product complex of the gas-phase ligand exchange Ta((CH3)3CN)(N(CH3)2)3 + SiH2Cl2 → Ta((CH3)3CN)(N(CH3)2)2Cl + SiH2ClN(CH3)2, spin-zero state by PW6B95-D3(BJ)//ωB97X-D3(BJ) (remark: not checked against measurements) → enthalpy relative to the separated reactants at 298 K -139.6 kJ mol⁻¹
the reactant complex of the gas-phase ligand exchange BCl(CH3)2 + Al(CH3)3 → B(CH3)3 + Al(CH3)2Cl, singlet by PW6B95-D3(BJ)//ωB97X-D3(BJ) (remark: not checked against measurements) → enthalpy relative to the separated reactants at 298 K -29.4 kJ mol⁻¹